DFT results

crystal, symmetry, method, magnetic moment per atom [Bohr magnetons per atom]
FrMoF6, Immm, r2SCAN+U, 0.12
Ti6Ga2C, P-62m, r2SCAN, 0.00
Zr2Ir9Zn, P4/mmm, r2SCAN, 0.00
Ag2VBr6, C2/c, r2SCAN+U+rVV10, 0.11